Computed values

formula  space group  case  functional  remark  result
BN  F-43m  interstitial Au  r2SCAN meta-GGA  the guest may have taken a host atom's site; may be far off, from a poor partition  gold Bader net charge at a total defect charge of +2 0.70 e; gold Bader net charge at a total defect charge of +1 0.55 e; gold Bader net charge at a total defect charge of -1 0.35 e
zircon-type ZrSiO4  -  Au_i center  r2SCAN meta-GGA  this charge state isn't settled  gold Bader net charge at a total defect charge of -2 -0.74 e; gold Bader net charge at a total defect charge of -4 -1.46 e
YAG (Y3Al5O12)  -  Au_Al center, Wyckoff position 24d, coordinated by 4 O at an average distance of 1.77 Å  r2SCAN meta-GGA  -  gold Bader net charge at a total defect charge of +3 1.49 e; gold Bader net charge at a total defect charge of +2 1.33 e; gold Bader net charge at a total defect charge of +1 1.23 e; gold Bader net charge at a total defect charge of 0 1.11 e; gold Bader net charge at a total defect charge of -1 0.73 e; gold Bader net charge at a total defect charge of -2 0.36 e
corundum-type Ga2O3  -  Au_i center  r2SCAN meta-GGA  the guest may have taken a host atom's site; this charge state isn't settled  gold Bader net charge at a total defect charge of +3 1.24 e